We ran DFT-r2SCAN on a random mixed crystal of Ga0.883Al0.117N (P6_3mc) and found that its enthalpy of formation is -0.77 eV/atom.

We ran r²SCAN+U on the trigonal AlF6InV(0001) surface (P312) (outermost layer a half layer of In, subsurface 3 F, from the bulk band edges) and found that its E_vac − E_VBM is 4.25 eV.